1. InRh2Ba (space group R-3m, No. 166), (11-20) surface, film thickness 9.2 Å: r²SCAN+SOC electronic DOS in a window of about ±0.2 eV centered on the Fermi energy 0.599 states/eV per atom
2. CuPd5Mg4 (space group P4/mmm, No. 123): PBEsol formation energy from the elements -0.59 eV/atom
3. Y2SSeH2 (space group P-3m1, No. 164), neutral Se-on-S antisite, 54-atom cell, chemical potentials of the pure elements: r2SCAN E_f 0.51 eV
4. SrCaSi4 (space group P-3m1), (11-20) surface, 5.9 Å film: HSE06 (remark: doubtful: this k-mesh is coarse for a metal) work function φ 3.84 eV
5. Al3RhLa3Ge2 (space group P-62m, No. 189), (10-10) surface, film thickness 18.7 Å: HISS (remark: doubtful: it includes the strain energy of another functional's geometry) surface energy per unit area 1.05 J m-2
6. Al2RhIr (space group Fm-3m, No. 225), (110) surface, film thickness 4.2 Å: BEEF-vdW (remark: doubtful: it includes the strain energy of another functional's geometry) surface energy per unit area 2.10 J m-2
7. Pt2Cu (space group Pnma), (100) surface, 7.6 Å film: HISS+SOC (remark: doubtful: it includes the strain energy of another functional's geometry) surface energy per unit area 2.05 J m-2
8. FePdNi3 (space group P-1): PET-OMat-S (machine-learned potential) G_Hill 75.27 GPa, aggregate Young's modulus Y (VRH) 197.6 GPa, Poisson's ratio from the Hill-averaged bulk and shear moduli 0.312, longitudinal wave speed cL in a polycrystal 5.424 km/s, speed of sound (shear waves, polycrystal) 2.833 km/s, Debye temperature (elastic) 412.4 K
9. TaV4Mo5 (space group P4/mmm), (101) surface, 9.0 Å film: r2SCAN calculated VBM–CBM gap 0.00 eV
10. HgAgPS4 (space group Pc, No. 7), Sb-for-S substitution (site 1 of 4), 1/16 substitution: SCAN0 calculated HOMO-LUMO energy gap ΔEHL 1.890 eV, total magnetic moment per cell 1 μ_B, largest on-site spin moment 0.477 μ_B
11. Al8P2As3Sb3 (space group Cm, No. 8), neutral Al-site vacancy (site 1 of 8), 32-atom cell, chemical potentials of the pure elements: HSE06 (remark: doubtful: it includes the strain energy of another functional's geometry) E_f 3.55 eV
12. Ir5Mn (space group Cmmm, No. 65), (010) surface, film thickness 22.7 Å: PBEsol work function φ 5.43 eV
13. Zn2Cd3S2Te3 (space group R3m, No. 160): HSE06 calculated VBM–CBM gap 0.80 eV
14. MgInBr3 (space group Pnma): HSE06 calculated VBM–CBM gap 2.82 eV
15. HgTl2SiSe4 (space group I-42m, No. 121), neutral Si-site vacancy, periodic cell with 32 atoms: r2SCAN mean outward relaxation of the nearest neighbours around the defect 0.676 Å, maximum displacement of a host atom from its unrelaxed position 1.144 Å
16. SbNO (space group Cc, No. 9): r2SCAN incompressibility 23 GPa